Simulation summary

1. RbC2N2I3 (Pmmn), Se substituting for I (1-fold site), 1 in 12: vdW-DF2 (remark: doubtful: it includes the strain energy of another functional's geometry) substitution energy 0.97 eV
2. monoclinic diarsenic triselenide, gallium-for-arsenic substitution (Ga_As) (site 1 of 2), 1 in 16: PET-OMat-S+D3(BJ) (machine-learned potential) substitution energy -0.36 eV
3. Sr4Fe4O11 (Cmmm), Cl substituting for O (site 2 of 3), 1 in 22: r2SCAN meta-GGA (remark: not the ground state) substitution energy 2.44 eV
4. D022 TaPd3, niobium-for-tantalum substitution (Nb_Ta), 1 in 9: DFT (PBEsol) substitution energy 0.21 eV